Computed values

| crystal | case | theory | remark | result |
|---|---|---|---|---|
| the reaction Ti(N(CH3)2)2Cl2* + Al(CH3)2* → Ti(N(CH3)2)2Cl* + Al(CH3)2Cl* on Al-terminated γ-TiAl(110) | - | harmonic transition-state theory on rev-vdW-DF2 | this method missed its lab check on barriers | log10 of the forward rate constant in s⁻¹ at 200 °C, per site at unit coverages 6.1; log10 of the forward rate constant in s⁻¹ at 300 °C, per site at unit coverages 7.1; log10 of the forward rate constant in s⁻¹ at 400 °C, per site at unit coverages 7.7; 300 °C reverse rate constant per site at unit coverages, log10(k/s⁻¹) 5.2 |
| CH2CN(a) → CHCN(a) + H(a) on the Mo(110) facet | - | harmonic transition-state theory on optB88-vdW//rev-vdW-DF2 | the same calculation in rev-vdW-DF2 missed its lab check on barriers | decadic logarithm of the forward rate coefficient in s⁻¹ at 200 °C 6.0; decadic logarithm of the forward rate coefficient in s⁻¹ at 300 °C 7.2; decadic logarithm of the forward rate coefficient in s⁻¹ at 400 °C 8.1; 300 °C reverse rate constant per site at unit coverages, log10(k/s⁻¹) 4.5 |
| the reaction Al(C2H5)Cl2* → Al(C2H5)Cl* + Cl* on Al-terminated Al3Ti(110) | - | harmonic transition-state theory on rev-vdW-DF2 | this method missed its lab check on barriers | decadic logarithm of the forward rate coefficient in s⁻¹ at 200 °C 10.7; decadic logarithm of the forward rate coefficient in s⁻¹ at 300 °C 11.0; decadic logarithm of the forward rate coefficient in s⁻¹ at 400 °C 11.3; 300 °C reverse rate constant per site at unit coverages, log10(k/s⁻¹) 12.4; log10 of the reactive sticking coefficient at 300 °C 0.0 |
| the reaction Ru(cyclo[C(CHCH3)CHCHCHCHCH])* → Ru* + cyclo[C(CHCH3)CHCHCHCHCH]* on Ru(10-11) | - | harmonic transition-state theory on rev-vdW-DF2 | this method missed its lab check on barriers; close to its periodic image, so may depend on the cell's size | decadic logarithm of the forward rate coefficient in s⁻¹ at 200 °C 0.9; decadic logarithm of the forward rate coefficient in s⁻¹ at 300 °C 2.9; decadic logarithm of the forward rate coefficient in s⁻¹ at 400 °C 4.3; 300 °C reverse rate constant per site at unit coverages, log10(k/s⁻¹) 1.0 |
| the reaction H2* → 2 H* on Al/Ni-terminated NiAl(110) precovered with 7.5 Al(CH3) per nm² | 0.94 nm² cell | harmonic transition-state theory on RPBE//rev-vdW-DF2 | the layer rearranges into a higher form than its reference, and a lower one may exist; a lower path, on which other bonds change too, may exist; DFT didn't follow the whole path | decadic logarithm of the forward rate coefficient in s⁻¹ at 200 °C -6.0; decadic logarithm of the forward rate coefficient in s⁻¹ at 300 °C -3.2; decadic logarithm of the forward rate coefficient in s⁻¹ at 400 °C -1.2; 300 °C reverse rate constant per site at unit coverages, log10(k/s⁻¹) -0.5; base-10 logarithm of the reaction probability per incident gas molecule at 300 °C, if not blocked by the layer -15.5 |
| reaction Ir(acac)2* → Ir(acac)* + acac* on Si-terminated IrSi(011) (axes b < a < c) | acac: acetylacetonate | harmonic transition-state theory on rev-vdW-DF2 | this method missed its lab check on barriers | decadic logarithm of the forward rate coefficient in s⁻¹ at 200 °C 7.5; decadic logarithm of the forward rate coefficient in s⁻¹ at 300 °C 8.5; decadic logarithm of the forward rate coefficient in s⁻¹ at 400 °C 9.1; 300 °C reverse rate constant per site at unit coverages, log10(k/s⁻¹) 6.2 |
| cyclo[C(C)CCHCHCH](ads) → CCHCHCHCC(ads) on Ir(111) | - | harmonic transition-state theory on r2SCAN+rVV10//rev-vdW-DF2 | the same calculation in rev-vdW-DF2 missed its lab check on barriers | decadic logarithm of the forward rate coefficient in s⁻¹ at 200 °C 3.2; decadic logarithm of the forward rate coefficient in s⁻¹ at 300 °C 5.1; decadic logarithm of the forward rate coefficient in s⁻¹ at 400 °C 6.4; log10 of the reverse rate constant in s⁻¹ at 300 °C 2.0 |
| surface decomposition of CH2C* to CHC* + H* on the Si termination of TiSi2(111) in the C54 phase | - | harmonic transition-state theory on optB88-vdW//rev-vdW-DF2 | the same calculation in rev-vdW-DF2 missed its lab check on barriers | decadic logarithm of the forward rate coefficient in s⁻¹ at 200 °C 2.7; decadic logarithm of the forward rate coefficient in s⁻¹ at 300 °C 4.5; decadic logarithm of the forward rate coefficient in s⁻¹ at 400 °C 5.8; 300 °C reverse rate constant per site at unit coverages, log10(k/s⁻¹) 6.7 |
| cyclo[CH(SiH3)CHCHCHCH]* → cyclo[CH(SiH2)CHCHCHCH]* + H* on the Si-terminated (111) surface of CoSi2 | - | harmonic transition-state theory on r2SCAN+rVV10//rev-vdW-DF2 | the same calculation in rev-vdW-DF2 missed its lab check on barriers; DFT didn't follow the whole path | decadic logarithm of the forward rate coefficient in s⁻¹ at 200 °C 6.4; decadic logarithm of the forward rate coefficient in s⁻¹ at 300 °C 7.6; decadic logarithm of the forward rate coefficient in s⁻¹ at 400 °C 8.4; 300 °C reverse rate constant per site at unit coverages, log10(k/s⁻¹) -2.5; log10 of the reactive sticking coefficient at 300 °C -2.6 |
| elementary step CH3C(CH3)N* + O* → CH3C(CH2)N* + OH* on W(110) | - | harmonic transition-state theory on RPBE//rev-vdW-DF2 | - | log10 of the forward rate constant in s⁻¹ at 200 °C, per site at unit coverages -1.5; log10 of the forward rate constant in s⁻¹ at 300 °C, per site at unit coverages 0.9; log10 of the forward rate constant in s⁻¹ at 400 °C, per site at unit coverages 2.7; 300 °C reverse rate constant per site at unit coverages, log10(k/s⁻¹) 7.4 |
| NHNH* dissociation to 2 NH* on Rh(211) | - | harmonic transition-state theory on RPBE//rev-vdW-DF2 | - | decadic logarithm of the forward rate coefficient in s⁻¹ at 200 °C 5.9; decadic logarithm of the forward rate coefficient in s⁻¹ at 300 °C 7.3; decadic logarithm of the forward rate coefficient in s⁻¹ at 400 °C 8.2; 300 °C reverse rate constant per site at unit coverages, log10(k/s⁻¹) -4.4; log10 of the reactive sticking coefficient at 300 °C 0.0 |
| SiClCH3* dissociation into CH3* and SiCl* on the Co/Si-terminated CoSi(100) surface | - | harmonic transition-state theory on r2SCAN+rVV10//rev-vdW-DF2 | the same calculation in rev-vdW-DF2 missed its lab check on barriers; the slab's lower magnetic state isn't used | decadic logarithm of the forward rate coefficient in s⁻¹ at 200 °C 1.9; decadic logarithm of the forward rate coefficient in s⁻¹ at 300 °C 3.8; decadic logarithm of the forward rate coefficient in s⁻¹ at 400 °C 5.2; 300 °C reverse rate constant per site at unit coverages, log10(k/s⁻¹) 6.9 |
| CH3NH2(a) → CH2NH2(a) + H(a) on the Co(0001) facet | - | harmonic transition-state theory on RPBE//rev-vdW-DF2 | - | decadic logarithm of the forward rate coefficient in s⁻¹ at 200 °C 1.1; decadic logarithm of the forward rate coefficient in s⁻¹ at 300 °C 3.0; decadic logarithm of the forward rate coefficient in s⁻¹ at 400 °C 4.4; 300 °C reverse rate constant per site at unit coverages, log10(k/s⁻¹) 6.1; log10 of the reactive sticking coefficient at 300 °C -10.8 |
| reaction NH2* + O* → NH* + OH* on Ni/Si-terminated NiSi(010) (axes b < a < c) | - | harmonic transition-state theory on rev-vdW-DF2 | this method missed its lab check on barriers | log10 of the forward rate constant in s⁻¹ at 200 °C, per site at unit coverages 3.2; log10 of the forward rate constant in s⁻¹ at 300 °C, per site at unit coverages 4.9; log10 of the forward rate constant in s⁻¹ at 400 °C, per site at unit coverages 6.1; 300 °C reverse rate constant per site at unit coverages, log10(k/s⁻¹) 5.7 |
| the reaction SiI2OH* → SiI2* + OH* on Si-terminated tetragonal MoSi2(112) | - | harmonic transition-state theory on RPBE//rev-vdW-DF2 | the saddle is mainly another motion than the bond's breaking | decadic logarithm of the forward rate coefficient in s⁻¹ at 200 °C 10.2; decadic logarithm of the forward rate coefficient in s⁻¹ at 300 °C 10.6; decadic logarithm of the forward rate coefficient in s⁻¹ at 400 °C 10.8 |
| fragmentation of SiH2OCH(CH2N(CH3)2)(CH3) adsorbed on Cu(111) into the surface species SiH2 and 1-(dimethylamino)propan-2-olate | dmap: 1-dimethylamino-2-propoxide | harmonic transition-state theory on r2SCAN+rVV10//rev-vdW-DF2 | the same calculation in rev-vdW-DF2 missed its lab check on barriers | decadic logarithm of the forward rate coefficient in s⁻¹ at 200 °C 2.1; decadic logarithm of the forward rate coefficient in s⁻¹ at 300 °C 3.9; decadic logarithm of the forward rate coefficient in s⁻¹ at 400 °C 5.2; 300 °C reverse rate constant per site at unit coverages, log10(k/s⁻¹) 7.7 |
| reaction SiBr2Cl* → SiBr2* + Cl* on Si-terminated ZrSi2(021) (axes c < a < b) | - | harmonic transition-state theory on rev-vdW-DF2 | this method missed its lab check on barriers; the saddle has no imaginary mode on a rigid slab; the surface itself rearranges | decadic logarithm of the forward rate coefficient in s⁻¹ at 200 °C 7.8; decadic logarithm of the forward rate coefficient in s⁻¹ at 300 °C 8.6; decadic logarithm of the forward rate coefficient in s⁻¹ at 400 °C 9.2; 300 °C reverse rate constant per site at unit coverages, log10(k/s⁻¹) 2.3 |
| reaction SiC* → C* + Si* on Si-terminated NiSi2(111) | - | harmonic transition-state theory on r2SCAN+rVV10//rev-vdW-DF2 | the same calculation in rev-vdW-DF2 missed its lab check on barriers; the surface itself rearranges | decadic logarithm of the forward rate coefficient in s⁻¹ at 200 °C 1.1; decadic logarithm of the forward rate coefficient in s⁻¹ at 300 °C 3.1; decadic logarithm of the forward rate coefficient in s⁻¹ at 400 °C 4.6; 300 °C reverse rate constant per site at unit coverages, log10(k/s⁻¹) 8.1 |
| the reaction RhH(CO)2* → Rh(CO)2* + H* on Al/Rh-terminated RhAl(110) | - | harmonic transition-state theory on rev-vdW-DF2 | this method missed its lab check on barriers | decadic logarithm of the forward rate coefficient in s⁻¹ at 200 °C 11.7; decadic logarithm of the forward rate coefficient in s⁻¹ at 300 °C 12.0; decadic logarithm of the forward rate coefficient in s⁻¹ at 400 °C 12.2; 300 °C reverse rate constant per site at unit coverages, log10(k/s⁻¹) 8.4 |